Calculations on a gold-on-germanium substitution (Au(Ge)) in argutite (germanium oxide) (spin magnetic moments of 1 and 2 μB in charge states 0 and -1, respectively) with HISS + one-dimensional multiphonon theory with HSE06 coupling (remark: other routes probably dominate; such values missed their lab check badly, and real capture can be far faster) yield a direct multiphonon electron capture cross-section at 300 K, charge state 0 of 4.3e-20 cm². Calculations on an O vacancy (charge +1; the missing O was bonded to 3 Ga and 1 Zn; nearest metals Ga at 1.6 Å, Zn at 2.2 Å, Ga at 2.5 Å, Ga at 2.5 Å and Ga at 3.2 Å) in non-crystalline Ga-Zn oxide of metal composition Ga:Zn = 5:1 with HSE06 hybrid DFT (remark: not checked against measurements; a learned potential made the glass) yield an energy measured from the midpoint of the two neighbouring charge states' energies (never thermodynamically stable if positive) of 0.53 eV. With RPBE//r2SCAN+rVV10, we obtain for the reaction O(surface) + 1/2 S2(g) → S(surface) + 1/2 O2(g) on bixbyite Y2O3(111), initially bare, in which S has replaced 0.5 O nm⁻² (1.94 nm² supercell) (remark: not checked against measurements) a mean ΔE_rxn from zero up to this coverage of 1.44 eV. Calculations on an N atom (in C7H11HfN; bonded to 2 C and Hf; accepting 2 H bonds from O) of the adsorbed product of the step O-H* + O-Hf(C5H5)(NMe2)2* → (O)2Hf(C5H5)(NMe2)* + HNMe2 (earlier: HfCp(NMe2)3 binds at O-H and loses NMe2 as HNMe2) on hydroxylated h-La2O3(0001) with 10.0 OH nm⁻² (surface coverage 0.83 nm⁻²) with r2SCAN ΔSCF on r2SCAN+rVV10 geometries (remark: not checked against measurements; one of several forms of this termination; the surface is metastable, as it has a lower form; the product may have lower forms) yield an initial-state term of the N 1s BE shift, ref. N bonded to 2 C and Hf in gaseous HfCp(NMe2)3 (average of 3 such atoms) of -0.14 eV.